Calculated properties

crystal	case	theory	remark	energy relative to N on the surface [eV]
subsurface interstitial N under the Si/Ti-terminated C54-TiSi2(131) surface	axes a < b < c, the most weakly bound atom of an adsorbed layer of 9.5 N atoms/nm² (7 per cell), with the others left on the surface, most stable site 2.15 to 4.3 Å deep	rev-vdW-DF2	this method missed its lab check on pure metals; the layer reconstructs the surface, and other reconstructions may be lower	1.43
Al-terminated NiAl(100) with subsurface interstitial N	weakest-bound N at 4.5 atoms/nm² (3/cell), most stable site at 2.15–4.3 Å depth, others still adsorbed	BEEF-vdW on rescaled rev-vdW-DF2 geometries	the same calculation in rev-vdW-DF2 missed its lab check on pure metals	2.55
subsurface N interstitial in tetragonal MoSi₂(110), Mo/Si-terminated	N adlayer at 5.6 at./nm² (3 at./cell), most weakly held atom buried at its energetically preferred site no more than 2.15 Å down, rest of the layer still on the surface	rev-vdW-DF2	this method missed its lab check on pure metals; metastable, as a structure with another adatom moved lies lower	0.98